{"compound": "tetragonal Au5Zn4Al", "space_group": "P4/mmm, no. 123", "system": "(110) slab, t_film = 4.5 Å", "method": "r²SCAN", "surface energy σ [J/m2]": 0.8}
{"compound": "orthorhombic ordered Mg0.25Zn0.75O", "space_group": "Cmcm, no. 63", "system": "(100) slab, t_film = 7.8 Å", "method": "DFT-LDA", "remark": "doubtful: it includes the strain energy of another functional's geometry", "surface energy σ [J/m2]": 3.0}